At the DFT-r2SCAN level, Co3SnTe5 in #10 shows a mean net atomic charge of Co from Bader analysis of 0.06 e, a mean net atomic charge of Sn from Bader analysis of 0.46 e and a mean net atomic charge of Te from Bader analysis of -0.13 e. According to DFT-r2SCAN, SrCaAg4In2 in R-3m has a mean net atomic charge of Sr from Bader analysis of 1.39 e, a mean net atomic charge of Ca from Bader analysis of 1.39 e, a mean net atomic charge of Ag from Bader analysis of -0.66 e and a mean net atomic charge of In from Bader analysis of -0.07 e. At the DFT-r2SCAN level, Cu6FeGeSe8 in F-43m shows a mean net atomic charge of Cu from Bader analysis of 0.48 e, a mean net atomic charge of Fe from Bader analysis of 1.01 e, a mean net atomic charge of Ge from Bader analysis of 0.97 e and a mean net atomic charge of Se from Bader analysis of -0.61 e. At the DFT-r2SCAN level, La2Au2Ga3 in #12 shows a mean net atomic charge of La from Bader analysis of 1.48 e, a mean net atomic charge of Au from Bader analysis of -1.20 e and a mean net atomic charge of Ga from Bader analysis of -0.19 e. According to DFT-r2SCAN, ZrRuPdGa in #119 has a mean net atomic charge of Zr from Bader analysis of 1.65 e, a mean net atomic charge of Ru from Bader analysis of -0.94 e, a mean net atomic charge of Pd from Bader analysis of -0.87 e and a mean net atomic charge of Ga from Bader analysis of 0.16 e. At the DFT-r2SCAN level, Ti2Pd3Sb in #12 shows a mean net atomic charge of Ti from Bader analysis of 1.35 e, a mean net atomic charge of Pd from Bader analysis of -0.83 e and a mean net atomic charge of Sb from Bader analysis of -0.20 e. At the DFT-r2SCAN level, TiPdPt4 in #65 shows a mean net atomic charge of Ti from Bader analysis of 1.70 e, a mean net atomic charge of Pd from Bader analysis of -0.18 e and a mean net atomic charge of Pt from Bader analysis of -0.38 e. According to r²SCAN+rVV10, ordered Mg0.5Zn0.5Se in #62 has a mean net atomic charge of Mg from Bader analysis of 1.65 e, a mean net atomic charge of Zn from Bader analysis of 0.86 e and a mean net atomic charge of Se from Bader analysis of -1.26 e. At the DFT-r2SCAN level, NbNi9Ga2 in #123 shows a mean net atomic charge of Nb from Bader analysis of 1.28 e, a mean net atomic charge of Ni from Bader analysis of -0.24 e and a mean net atomic charge of Ga from Bader analysis of 0.44 e. At the DFT-r2SCAN level, HfZrZn2In in Amm2 shows a mean net atomic charge of Hf from Bader analysis of 1.15 e, a mean net atomic charge of Zr from Bader analysis of 1.16 e, a mean net atomic charge of Zn from Bader analysis of -0.76 e and a mean net atomic charge of In from Bader analysis of -0.79 e. At the DFT-r2SCAN level, La3Pt2P4 in #12 shows a mean net atomic charge of La from Bader analysis of 1.60 e, a mean net atomic charge of Pt from Bader analysis of -1.01 e and a mean net atomic charge of P from Bader analysis of -0.70 e. At the r²SCAN+rVV10 level, Rb3TaTe4 in #217 shows a mean net atomic charge of Rb from Bader analysis of 0.79 e, a mean net atomic charge of Ta from Bader analysis of 1.48 e and a mean net atomic charge of Te from Bader analysis of -0.97 e. According to DFT-r2SCAN, Hf3NbGa2 in #65 has a mean net atomic charge of Hf from Bader analysis of 0.96 e, a mean net atomic charge of Nb from Bader analysis of -0.30 e and a mean net atomic charge of Ga from Bader analysis of -1.29 e. According to DFT-r2SCAN, SrRu2O6 in #162 has a mean net atomic charge of Sr from Bader analysis of 1.71 e, a mean net atomic charge of Ru from Bader analysis of 2.13 e and a mean net atomic charge of O from Bader analysis of -0.99 e. According to DFT-r2SCAN, Sr2Pt4CuAl3 in #115 has a mean net atomic charge of Sr from Bader analysis of 1.42 e, a mean net atomic charge of Pt from Bader analysis of -2.11 e, a mean net atomic charge of Cu from Bader analysis of 0.08 e and a mean net atomic charge of Al from Bader analysis of 1.84 e. According to r²SCAN+rVV10, CsAgPb2Br6 in #146 has a mean net atomic charge of Cs from Bader analysis of 0.86 e, a mean net atomic charge of Ag from Bader analysis of 0.55 e, a mean net atomic charge of Pb from Bader analysis of 1.20 e and a mean net atomic charge of Br from Bader analysis of -0.63 e. At the DFT-r2SCAN level, NiIr2 in #164 shows a mean net atomic charge of Ni from Bader analysis of 0.29 e and a mean net atomic charge of Ir from Bader analysis of -0.15 e. According to r²SCAN+U+rVV10, BaMnO2At in Cmcm has a mean net atomic charge of Ba from Bader analysis of 1.55 e, a mean net atomic charge of Mn from Bader analysis of 1.71 e, a mean net atomic charge of O from Bader analysis of -1.27 e and a mean net atomic charge of At from Bader analysis of -0.71 e. At the r²SCAN+U level, FeHfTaO6 in #102 shows a mean net atomic charge of Fe from Bader analysis of 1.99 e, a mean net atomic charge of Hf from Bader analysis of 2.75 e, a mean net atomic charge of Ta from Bader analysis of 3.06 e and a mean net atomic charge of O from Bader analysis of -1.30 e. According to r²SCAN+rVV10, Ac4AuI5 in #12 has a mean net atomic charge of Au from Bader analysis of -2.69 e, a mean net atomic charge of Ac from Bader analysis of 1.67 e and a mean net atomic charge of I from Bader analysis of -0.80 e. At the r²SCAN+rVV10 level, RbYHgI6 in #149 shows a mean net atomic charge of Rb from Bader analysis of 0.84 e, a mean net atomic charge of Y from Bader analysis of 1.99 e, a mean net atomic charge of Hg from Bader analysis of 0.57 e and a mean net atomic charge of I from Bader analysis of -0.57 e. At the DFT-r2SCAN level, Ag6ZnIn in #148 shows a mean net atomic charge of Ag from Bader analysis of -0.12 e, a mean net atomic charge of Zn from Bader analysis of 0.28 e and a mean net atomic charge of In from Bader analysis of 0.45 e. At the r²SCAN+rVV10 level, YSb3 in #25 shows a mean net atomic charge of Y from Bader analysis of 1.75 e and a mean net atomic charge of Sb from Bader analysis of -0.58 e. At the DFT-r2SCAN level, B6Sb in R-3m shows a mean net atomic charge of B from Bader analysis of -0.07 e and a mean net atomic charge of Sb from Bader analysis of 0.40 e. According to DFT-r2SCAN, NiIr4 in #87 has a mean net atomic charge of Ni from Bader analysis of 0.37 e and a mean net atomic charge of Ir from Bader analysis of -0.09 e. According to r²SCAN+U, Mg3Fe3(PO4)4 in P1 has a mean net atomic charge of Mg from Bader analysis of 1.78 e, a mean net atomic charge of Fe from Bader analysis of 1.50 e, a mean net atomic charge of P from Bader analysis of 3.89 e and a mean net atomic charge of O from Bader analysis of -1.59 e. According to r²SCAN+rVV10, C6H6NO6P in #4 has a mean net atomic charge of C from Bader analysis of 0.13 e, a mean net atomic charge of H from Bader analysis of 0.31 e, a mean net atomic charge of P from Bader analysis of 3.88 e, a mean net atomic charge of O from Bader analysis of -1.14 e and a mean net atomic charge of N from Bader analysis of 0.37 e. According to DFT-r2SCAN, UZrRh6 in #123 has a mean net atomic charge of U from Bader analysis of 1.44 e, a mean net atomic charge of Zr from Bader analysis of 1.76 e and a mean net atomic charge of Rh from Bader analysis of -0.53 e. At the r²SCAN+rVV10 level, La2Tc2Br in #194 shows a mean net atomic charge of La from Bader analysis of 1.36 e, a mean net atomic charge of Tc from Bader analysis of -0.94 e and a mean net atomic charge of Br from Bader analysis of -0.83 e. At the r²SCAN+rVV10 level, Ba2Cu2PuSe5 in #12 shows a mean net atomic charge of Ba from Bader analysis of 1.44 e, a mean net atomic charge of Cu from Bader analysis of 0.36 e, a mean net atomic charge of Pu from Bader analysis of 1.75 e and a mean net atomic charge of Se from Bader analysis of -1.07 e. At the DFT-r2SCAN level, LaMg6Ag4 in #187 shows a mean net atomic charge of La from Bader analysis of 1.40 e, a mean net atomic charge of Mg from Bader analysis of 1.39 e and a mean net atomic charge of Ag from Bader analysis of -2.43 e. At the DFT-r2SCAN level, Mg5Pd4Sn in #123 shows a mean net atomic charge of Mg from Bader analysis of 1.57 e, a mean net atomic charge of Pd from Bader analysis of -1.71 e and a mean net atomic charge of Sn from Bader analysis of -1.01 e.